{"compound": "gaseous Hf(NCO)", "system": "name: (isocyanato)hafnium", "method": "ωB97M-V//ωB97X-D3(BJ)", "remark": "spin-contaminated", "change in the cation's energy on relaxing from the neutral's geometry [eV]": -0.27}
{"compound": "monoclinic hafnia", "space_group": "P2₁/c", "system": "oxygen divacancy (V_O–V_O), charge -1, spin 1/2, on the O site with 4 Hf at a mean 2.20 Å and the O site with 4 Hf at a mean 2.20 Å, about Ci symmetry, nucleus: O with 3 Hf at 2.03 to 2.11 Å, 3.6 Å from the atom with the most spin, mean of 2 alike", "method": "r2SCAN on HSE06 geometries", "quadrupole coupling eQVzz/h of ¹⁷O [MHz]": 0.65, "net spin on the atom (in its Voronoi cell) [electrons]": 0.033}
{"compound": "the transition state of the gas-phase reaction Ti(N(CH3)2)4 + Si(NH2)4 → Ti(NHSi(NH2)3)(N(CH3)2)3 + HN(CH3)2", "system": "singlet path; second reactant: a molecular model of an amino group; surface modeled: silicon nitride", "method": "ωB97X-D3(BJ)", "remark": "another of the model's groups binds in the highest saddle, which may lie too low", "H-N distance (forming bond) [Å]": 1.36, "H-N Mayer bond order (forming bond)": 0.37}
{"compound": "the gas-phase ion-pair formation e⁻ + AlMe(OAc) → Al(OAc)⁺ + CH3⁻ + e⁻", "method": "r2SCAN-D4//ωB97X-D3(BJ)", "remark": "not checked against measurements", "thermochemical threshold energy at 0 K [eV]": 9.77}
{"compound": "the gas-phase dissociative electron attachment e⁻ + SiH2(CO) → SiH2⁻ + CO", "method": "PBE0-D3(BJ)//ωB97X-D3(BJ)", "remark": "not checked against measurements", "thermochemical threshold energy at 0 K [eV]": 0.11}
{"compound": "zinc-blende GaP", "space_group": "F-43m", "system": "O on P's site, net spin 1 μB at charge 0 and 0 μB at charge -1", "method": "HISS", "remark": "such values missed their lab check", "vertical emission energy if radiative (electron capture at charge 0) [eV]": 0.25, "vertical photoionization energy (electron release from charge -1) [eV]": 2.07, "vertical emission energy if radiative (hole capture at charge -1) [eV]": 0.47, "vertical photoionization energy (hole release from charge 0) [eV]": 2.29}
{"compound": "amorphous In2O3", "system": "O vacancy (charge +1; the missing O was bonded to 4 In; nearest metals In at 1.9 Å, In at 2.2 Å, In at 2.3 Å, In at 2.6 Å and In at 3.6 Å)", "method": "HSE06", "remark": "not checked against measurements; a learned potential made the glass; it may ionize in a larger cell", "energy relative to the mean of the two neighbouring charge states (positive if this form is never stable) [eV]": 0.91}
{"compound": "gaseous AlCl2(NH3)", "system": "name: amminedichloroaluminium", "method": "ωB97X-D3(BJ)", "Al-Cl distance (center to ligand) [Å]": 2.144, "Al-N distance [Å]": 2.047, "Cl-Al-Cl angle [degrees]": 114, "Cl-Al-N angle [degrees]": 96}
{"compound": "monoclinic InGaZnO₄ (IGZO)", "space_group": "P2/m", "system": "pair made of N replacing O and Li replacing Zn (N_O–Li_Zn), Ga and Zn ordered in rows, charge +3, spin 1/2, on the O site with 2 Ga and 2 Zn at a mean 1.99 Å, about C1 symmetry, nucleus: O with 1 N at 1.38 Å and 2 Ga at 2.00 to 2.11 Å, 1.38 Å from the atom with the most spin", "method": "HSE06", "principal ¹⁷O hyperfine value (smallest in size) [MHz]": 6.57, "principal ¹⁷O hyperfine value (middle in size) [MHz]": 10.1, "principal ¹⁷O hyperfine value (largest in size) [MHz]": -52.0, "core-polarization part of the isotropic ¹⁷O hyperfine coupling [MHz]": 14.3}
{"compound": "SiH₃ adsorbate on IrSi(011) with Si termination, indexed with axes b < a < c", "method": "RPBE//rev-vdW-DF2", "remark": "the same calculation in rev-vdW-DF2 missed its lab check; some starts fell apart, so it may be short-lived", "formation energy (against SiH4(g) and H2(g)) [eV]": -0.90}
{"compound": "substrate-free Hf₀.₅Zr₀.₅O₂ film with a thickness of 5 cation layers, cut parallel to the (111) plane of the polar Pca21 crystal", "system": "polar along c, Hf and Zr ordered in alternate layers, after adsorption of 2 H₂O on each face of the 45 Å² cell", "method": "LDA on r2SCAN+rVV10 geometries", "remark": "not checked against measurements", "energy of the crystal that it was cut from relative to the bulk monoclinic (P21/c) phase [meV per cation]": 43.3}
{"compound": "AlN(101̄0) terminated by Al–NH₂ and N–H groups (one per surface Al and N, respectively)", "system": "reaction N-AlMeCl* + H → N-AlCl(CH2)* + H2 (hydrogen abstraction by a radical; following N-H* + AlMe2Cl → N-AlMeCl* + CH4; the grafted Al is bonded to one N and one NH2 of the surface), simulation box cross-sectional area: 0.93 nm2", "method": "HSE06-D3(BJ)//r2SCAN+rVV10", "lowest unoccupied level of the slab (after the step, with any gaseous product gone, relative to vacuum) [eV]": -2.45}
{"compound": "atomic N adsorbed on Si0.5Ge0.5(100)-(2×1), with one Cl on each dimer atom", "system": "0.82/nm² coverage", "method": "r2SCAN+rVV10", "remark": "one random arrangement of the alloy; a bond of the surface opens", "deformation energy of the surface [eV]": 2.57, "interaction energy of the deformed adsorbate and surface [eV]": -7.19, "nonlocal dispersion term of the adsorption energy [eV]": -0.10, "zero-point energy change on adsorption [eV]": 0.10, "highest harmonic wavenumber of the adsorbate [cm-1]": 811}
{"compound": "the reaction CHCHCCH* + O* → CHCCHC* + OH* on Ru(10-11)", "method": "optB88-vdW//rev-vdW-DF2", "remark": "not checked against measurements", "reaction energy (each species adsorbed separately) [eV]": 0.34}
{"compound": "low-k organosilicate glass (SiCOH) with a 2:3 CH3:Si ratio (Si₂₇C₁₈O₄₅H₅₄ supercell)", "system": "reaction Si-O + NH3 → Si-NH2 + H-O of one molecule with one Si-O bond, one typical bond, r = 1.63 Å, θ(Si–O–Si) = 148°, nearest neighbors of attacked Si: 3 O and 1 C, of leaving O: 2 Si", "method": "r2SCAN on r2SCAN+rVV10 geometries", "remark": "barely checked against measurements; the glass is a bond-switching model; probably about 0.2 eV too low, to judge by coupled cluster on molecules", "transition-state energy (relative to the free gas and the empty glass) [eV]": 1.93, "activation barrier (from the molecule's lowest state beside the bond) [eV]": 1.91}
{"compound": "Ta(N(CH3)2)4(NH3) adsorbed on N-terminated ε-TaN(10-11)", "method": "rev-vdW-DF2", "remark": "some starts fell apart, so it may be short-lived", "net Bader charge on the adsorbate [e]": 0.15, "work function change on adsorption (one adsorbate per 1.96 nm²) [eV]": -1.04, "highest harmonic wavenumber of the adsorbate [cm-1]": 3447}